DFT (PBEsol) run on TiMoCN (P3m1), -3.6% (10-10) biaxial strain finished: energy relative to the unstrained cell = 62.17 meV/atom, mean in-plane stress, positive in tension = -28.59 GPa
DFT (PBEsol) run on La3AgAu2O6 (C2/m) (remark: doubtful) finished: electron effective mass = 0.53 electron masses